| compound | space group | method | result |
|---|---|---|---|
| LaPt2Ga2 | I4/mmm | r²SCAN | nearest-neighbour Pt–Ga distance 2.52 angstrom; nearest-neighbour La–Ga distance 3.34 angstrom |
| rhombohedral Ga6PdIrBa2 | R-3m, no. 166 | r²SCAN | nearest-neighbour Ir–Ga distance 2.46 angstrom; nearest-neighbour Pd–Ga distance 2.55 angstrom; nearest-neighbour Ba–Ga distance 3.53 angstrom |
| tetragonal Ir3W2Nb | P4/mmm, no. 123 | r²SCAN | nearest-neighbour W–Ir distance 2.72 angstrom; d_NN(Nb–Nb) 2.79 angstrom |
| orthorhombic La3Si | Pnma, no. 62 | r²SCAN | nearest-neighbour La–Si distance 3.14 angstrom |
| NiCuZn6 | I4/mmm | r²SCAN | nearest-neighbour Cu–Zn distance 2.50 angstrom; nearest-neighbour Ni–Zn distance 2.50 angstrom; d_NN(Zn–Zn) 2.60 angstrom |
| orthorhombic Nb4Ti | Fmmm, no. 69 | r²SCAN | d_NN(Nb–Nb) 2.81 angstrom; d_NN(Ti–Ti) 2.81 angstrom |
| LaTaON2 | Pmc21 | r²SCAN | nearest-neighbour Ta–N distance 1.92 angstrom; nearest-neighbour Ta–O distance 2.02 angstrom; nearest-neighbour La–O distance 2.45 angstrom |
| tetragonal InRbCl2F2 | P4/mmm, no. 123 | r²SCAN+rVV10 | nearest-neighbour In–F distance 2.09 angstrom; nearest-neighbour In–Cl distance 2.47 angstrom; nearest-neighbour Rb–Cl distance 3.38 angstrom |